Calculated properties

* Zn→Al substitution (Zn in place of Al) at the Σ3 (112)[1-10] symmetric tilt GB in CsCl-structure RhAl, on the most open Al site of the GB, 1 solute/0.87 nm²: DFT-r2SCAN (remark: not checked against measurements) energy change on moving the solute from a substitutional site in bulk RhAl to the segregation site 0.20 eV
* TaB2 (P6/mmm), Ni_i migration: optB86b-vdW on r²SCAN geometries (remark: not checked against measurements) energy of the true interstitial relative to the lowest-energy configuration, in which it occupies a host site 2.72 eV
* theta-Al2O3, magnesium-vacancy pair (Mg_Al–V_Al), charge -1, spin 3/2, on the Al site with 4 O at a mean 1.77 Å and the Al site with 6 O at a mean 1.93 Å, about Cs symmetry, nucleus: O with 3 Al at 1.89 to 1.91 Å and 1 O at 2.17 Å, 5.57 Å from the atom with the most spin: r²SCAN on HSE06 geometries (remark: the ground state is unsure; in a test radical the isotropic part was over 25% off the all-electron value) a_iso(¹⁷O) -20.8 MHz, axial component of the ¹⁷O hyperfine tensor, (A∥ − A_iso)/2 -28.3 MHz
* step Si3H8* + Br* -> SiH3SiH2SiH2* + HBr* on Si-terminated tetragonal MoSi2(112) at 6.5 Br per nm² precoverage, periodic surface cell of 1.24 square nanometres: rev-vdW-DF2 (remark: this method missed its lab check on clean surfaces' barriers; the surface itself rearranges; the layer has a lower arrangement that the search missed; the barrier may be too high, as the path starts above the reactants' lowest state; the layer rearranges into a higher form than its reference, and a lower one may exist) activation energy relative to the separately adsorbed reactants 2.30 eV
* reaction Si2Cl6* → SiCl2SiCl3* + Cl* on Si-terminated IrSi(011) (axes b < a < c) precovered with 7.6 Cl per nm², periodic surface cell of 1.57 square nanometres: rev-vdW-DF2 (remark: this method missed its lab check on clean surfaces' barriers; the layer rearranges into a higher form than its reference, and a lower one may exist) intrinsic activation energy of the surface step, from the adsorbed reactant 2.42 eV, TS energy vs. gas-phase reactant 2.00 eV, TS energy shift, covered minus clean surface, gas-referenced 1.88 eV
* amorphous In-Ga-Zn-O (In:Ga:Zn = 1:1:2), O atom (bonded to 1 Ga and 2 Zn; 3.22 Å from the defect) at an O vacancy (charge +2; the missing O was bonded to 1 Ga and 3 Zn; nearest metals Zn at 2.1 Å, Zn at 2.3 Å, Ga at 2.9 Å, Zn at 2.9 Å and Zn at 3.4 Å): HSE06 on r²SCAN geometries (remark: such values missed their lab check; a learned potential made the glass) ¹⁷O quadrupole coupling constant (C_Q) 5.04 MHz
* a-Si2N2O (1.7 NH2 nm⁻², 3.4 OH nm⁻², 3.4 NH nm⁻²), etch step (*O)Si(OH)3 + H2O(g) → *OH + Si(OH)4(g) (H2O breaking the last Si-O back bond, with a neighbouring group of the surface as the proton's relay; once the site has reacted with 2 H2O), at the silicon atom originally bound to oxygen at 1.62, 1.62, 1.63 and 1.63 Å, with the 1.62 Å bond being cleaved, 1.18 nm² slab model: r²SCAN+rVV10 (remark: its edge-sharing tetrahedra may be unusually reactive; one patch of a glass that a learned potential made; one site of one small amorphous model; the surface is metastable, as it has a lower form) highest occupied energy level of the slab relative to vacuum after the reaction step and removal of any gaseous product -5.89 eV, bottom of the slab's unoccupied states relative to vacuum at the end of the step, with any evolved gas removed -1.46 eV, post-reaction outward dipole of the simulation cell minus that of the pre-reaction surface (any gas-phase product excluded) -0.03 e Å
* beta-Ga2O3, beryllium-iron pair (Be_Ga–Fe_Ga), energetically preferred configuration in each charge state: DFT-r2SCAN (remark: the supercell may bias an open shell's anisotropy; not checked against measurements) lowest of the three principal elastic dipole components, charge -1, Fermi level pinned to the VBM (positive = lattice dilation) -7.2 eV, intermediate principal component of the defect elastic dipole in charge state -1, Fermi energy at the valence-band maximum, positive for a defect that expands the host -7.0 eV, P1 in the -1 charge state for EF = Ev (elastic dipole principal values ordered P1 ≥ P2 ≥ P3, positive for dilatation of the crystal) -4.4 eV
* near-interface V_O in a HfO2/SiO2/Si(001) heterostructure, a-HfO2, 0.9 Å from interface 3 = 2nd SiO2/HfO2 interface, 2×Hf, 1×Si bonded: HISS (remark: one site in one model; includes a wider rearrangement of the stack; its rebonding leaves an atom further out short of a bond; not converged with the cell's size; a lower structure may be missing; the same calculation in HSE06 missed its lab check) (+2/0) charge transition level above the Si VBM 0.97 eV
* amorphous Ga-Zn oxide (Ga:Zn = 1:1), O atom (bonded to 1 Ga and 2 Zn; 2.34 Å from the defect) at interstitial H (charge -1; as a hydroxyl; nearest metals Zn at 2.4 Å, Ga at 2.4 Å, Zn at 2.4 Å, Zn at 2.6 Å and Ga at 3.2 Å): HSE06 on r²SCAN geometries (remark: such values missed their lab check; a learned potential made the glass; metals trap two of the electrons; includes a lasting rearrangement of the glass; the sign means little, as η is near 1) ¹⁷O quadrupole coupling constant (C_Q) 3.88 MHz
* 4-atom Sb cluster on clean Si(100), p(2×2) asymmetric-dimer reconstruction, lowest-energy isomer identified, without surface reaction: HSE06+D3(BJ)//r²SCAN+rVV10 (remark: the same calculation in r2SCAN+rVV10 missed its lab check) binding energy per atom relative to free atoms (positive = bound) 3.67 eV, dissociation energy into adsorbed 2-atom and 2-atom clusters -0.62 eV
* a single Y adatom on monolayer WS2: rev-vdW-DF2 (remark: the same calculation in r2SCAN+rVV10 missed its lab check on barriers; assumes that the spin changes freely along the path) Ed (hopping, easiest direction) 0.497 eV
* amorphous In-Ga-Zn oxide (In:Ga:Zn = 5:1:3), In atom (bonded to 6 O; 2.62 Å from the defect) at interstitial H (charge +1; as a hydroxyl; nearest metals Ga at 2.5 Å, In at 2.6 Å, In at 2.6 Å, In at 2.9 Å and In at 3.1 Å): DFT-r2SCAN (remark: not checked against measurements; a learned potential made the glass; without the cell's charged background, about 0.2 eV higher per unit of positive charge; with the core hole its sign may differ) In 1s XPS binding energy shift (initial-state approximation) referenced to the mean of all In sites in the defect-free film 0.20 eV, initial-state ΔBE(In 1s) vs. the same atom without the defect 0.28 eV
* amorphous indium-zinc oxide (5:1 In:Zn), O atom (bonded to 4 In; 3.46 Å from the defect) at an O vacancy (charge 0; the missing O was bonded to 4 In; nearest metals In at 1.9 Å, In at 1.9 Å, In at 2.3 Å, In at 2.4 Å and In at 3.8 Å): DFT-r2SCAN (remark: not checked against measurements; a learned potential made the glass; it may ionize in a larger cell; with the core hole its sign may differ) O 1s XPS binding energy shift (initial-state approximation) referenced to the mean of all O sites in the defect-free film 0.19 eV, initial-state ΔBE(O 1s) vs. the same atom without the defect -0.10 eV
* glassy ZnSnO3, one H2O molecule, most stable location in one simulation box, center-to-nearest-atom distance in undisturbed glass: 1.18 Å, shortest contact: H···O 1.39 Å: r²SCAN on r²SCAN+rVV10 geometries (remark: not checked against measurements; a learned potential made the glass; bonds of the glass change; for the intact gas, which may also react with the glass; the energy may include a settling of the glass) E(host + dissolved gas) − E(host) − E(free gas) -0.30 eV
* XeF2 adsorbed on fluorinated bixbyite Y2O3(111), with 3.1 bridging F per nm², coverage 0.52 per nm², intact: r²SCAN+rVV10 (remark: at best metastable, as a reacted form is lower in r2SCAN+rVV10) substrate deformation energy E_def,sub 0.09 eV, adsorbate deformation energy 0.05 eV, interaction term of the adsorption energy, with adsorbate and surface in their deformed geometries -0.92 eV, ΔEc,nl on adsorption (nonlocal dispersion term) -0.22 eV, zero-point energy change upon adsorption (ΔZPE) 0.02 eV, highest harmonic ν̃ of the adsorbate 527 cm^-1
* MgO (Fm-3m), rhenium substitutional on magnesium (Re_Mg), charge +1, spin 1, about D4h symmetry, nucleus: Mg with 6 O at 2.06 to 2.15 Å, 3.02 Å from the atom with the most spin, mean of 8 alike: PBEsol on HSE06 geometries Voronoi spin population of the atom 0.005 electrons
* fluorinated wurtzite ZnO(10-10), with 11.9 F per nm², Cl atom (in Cl3Zr; bonded to Zr, and to 2 Zn of the surface) of reacted ZrCl4 (split into Cl3F2Zr (with F2 from the slab, on O and Zn) and Cl (on Zn)), coverage 0.75 per nm²: r²SCAN+rVV10 (remark: the surface is metastable, as it has a lower form; other products may be lower) d_Cl-Zr 2.71 Å, minimum Cl–Zn bond distance to the substrate 2.36 Å, length of the longest bond from chlorine to surface zinc 2.56 Å, height above the topmost non-hydrogen atom of the adsorbate-free surface 0.4 Å
* an Al vacancy near the interface of SiO2 on the polar faces of Al0.25Ga0.75N, 3.9 Å into the Al0.25Ga0.75N from interface 2, the N face, (000-1), of Al0.25Ga0.75N against SiO2, at a site bonded to 4 N: DFT-r2SCAN (remark: one site in one model; one charge is only metastable; the defect moves or rebonds away from this site; not converged with the cell's size; the same calculation in HSE06 missed its lab check) +4/+3 trap level above the Al0.25Ga0.75N valence band edge -0.54 eV
* zircon-type HfSiO4, fluorine-lanthanum pair (F_O–La_Hf), charge -1, spin 1/2, about Cs symmetry, nucleus: Si with 3 O at 1.64 to 1.65 Å and 1 F at 1.85 Å, with the most spin: DD-PBE0 on HSE06 geometries (remark: this charge is never the stable one; the isotropic part lacks core polarization) isotropic ²⁹Si hyperfine parameter A_iso -623 MHz, anisotropic part b of the silicon-29 hyperfine interaction (where A∥ = a + 2b) -39.4 MHz
* quartz (SiO2) (P3221), magnesium-phosphorus pair (Mg_Si–P_Si), total magnetic moment 1 μB for q = -2 and 0 μB for q = -3: DFT-r2SCAN (remark: one charge is never the lowest (negative U); the pair isn't bound at some charges; an unsure charge correction; such energies were too low in their lab check) vertical absorption energy for exciting an electron from the defect at charge -3 to the conduction band 3.50 eV, vertical emission energy for recombination of a valence band hole with the defect in charge state -3 3.11 eV
* gaseous CoCp(CO)(N2), name: carbonyl(cyclopentadienyl)(dinitrogen)cobalt: binary-encounter-Bethe (BEB) theory on G0W0 levels//ωB97X-D3(BJ) (remark: not checked against measurements; a ground state's spin is unsure) total electron-impact ionization cross section at 8 eV 0.182 Å², total electron-impact ionization cross section at 10 eV 0.806 Å², total electron-impact ionization cross section at 12 eV 1.70 Å², total electron-impact ionization cross section at 15 eV 3.30 Å², total electron-impact ionization cross section at 20 eV 7.23 Å², total electron-impact ionization cross section at 30 eV 13.8 Å²
* bare, unpassivated NiSi(010) (space group No. 62, Pnma setting, b shortest), Si atom (bonded to 2 H and 2 N, and to 2 Ni of the surface) of intact adsorbed SiH2(NHtBu)2, coverage 0.44 × 10¹⁴ cm⁻²: r²SCAN on r²SCAN+rVV10 geometries (remark: the thin slab distorts; the surface is metastable, as it has a lower form) ground-state Bader charge of Si 2.49 e, Bader atomic charge q(Si) in the core-hole final state, hole charge counted 1.59 e, increase in the adsorbate's Bader electron population with the core hole (an overestimate of the charge transfer) 0.92
* SiCl4(ads) → SiCl3(ads) + Cl(ads) over Cl-precovered (6.8 per nm²) Co/Si-terminated CoSi(100), periodic surface cell of 1.17 square nanometres: r²SCAN+rVV10//rev-vdW-DF2 (remark: the same calculation in rev-vdW-DF2 missed its lab check on clean surfaces' barriers; the surface itself rearranges; the layer rearranges into a higher form than its reference, and a lower one may exist; DFT didn't follow the whole path; the slab's lower magnetic state isn't used; it binds differently on the clean surface) TS energy shift, covered minus clean surface, gas-referenced 1.56 eV